Computed values

| formula | space group | case | functional | remark | result | experiment |
|---|---|---|---|---|---|---|
| FeCo3Ni3 | P63/m | -3.6% (0001) biaxial strain, out-of-plane dimension fixed | GGA-PBEsol | - | mean distance to the nearest neighbour 2.357 Å; shortest distance from Co to its first shell of neighbours 2.346 Å; longest distance from Co to its first shell of neighbours 2.424 Å | - |
| Cr8Pt | I4/mmm | - | SevenNet-l3i5 (machine-learned potential) | - | lowest optical phonon at the zone centre (negative if imaginary) 84.09 cm⁻¹ | - |
| HfCr3Al2C2 | P3m1 | - | RPA@r2SCAN | - | formation energy -0.3 eV per atom | - |
| In7BiO12 | P1 | using the BiSb7O12 cell parameters | HSE06+D3(BJ) | - | calculated smallest direct gap 1.859 eV | - |
| Pb5SnS5Te | P3m1 | -0.5% (0001) biaxial strain | HSE03 | - | calculated smallest direct gap 0.780 eV | - |
| NaGaTe2 | I4/mcm | using the InGaTe2 cell parameters | DFT-LDA | doubtful: the gap is so narrow that the bands may be crossed or inverted | calculated smallest direct gap 0.236 eV | - |
| YAuPd4 | F-43m | - | MS0 | doubtful | density of states within about 0.2 eV of the Fermi level 0.519 states/eV per atom | - |
| As2S3 | P-1 | [010] axis strained uniaxially by +1% | sX-LDA | - | calculated smallest direct gap 2.644 eV | unstrained As2S3 (phase not stated): smallest direct gap = 2.9 eV (single crystal, optical absorption and reflectivity) |